First-principles data

We ran r2SCAN on Au substituting for Cu (site 3 of 3) in η2-AlCu (C2/m) (1 in 15) and found that its energy of substitution is 0.0 eV.